We ran DFT-r2SCAN on interstitial O next to interstitial O in diamond cubic Si (Fd-3m) (charge 0, Cs symmetry, atom: one of the defect's two O, with 2 Si as neighbours) and found that its Si-O-Si angle is 139 °.